DFT-PBEsol run on magnesium monosulfide, (001) surface slab, film thickness ~10 Å finished: E_vac − E_CBM = 2.69 eV
PBE+D3(BJ) run on Ce1 O2 S2 Zr1 (R3m, #160), two-dimensional (2D) nanosheet, 1 ML (remark: doubtful) finished: E_vac − E_CBM = 6.32 eV
DFT (LDA) run on Hg3 Se2 Te3 Zn2(11-20) slab (R3m, #160), thickness t = 4.5 Å finished: E_vac − E_CBM = 3.73 eV
DFT-PBE run on tellurium(VI) oxide(100) slab (Pnma, #62), thickness t = 7.9 Å finished: E_vac − E_CBM = 8.22 eV
DFT-PBE run on B2NP (P3m1), (11-20) surface, 8.6 Å film finished: E_vac − E_CBM = 3.90 eV
DFT-r2SCAN run on aluminum orthoniobate(010) slab (Pbcn, #60), thickness t = 5.6 Å finished: E_vac − E_CBM = 3.41 eV
PBE+D3(BJ) run on Zn2PI (R3m), sheet, 3 layers (remark: doubtful) finished: E_vac − E_CBM = 3.45 eV
PBEsol+D3 run on LiAlO2 (P41212), (001) surface, 14.1 Å film finished: E_vac − E_CBM = 2.51 eV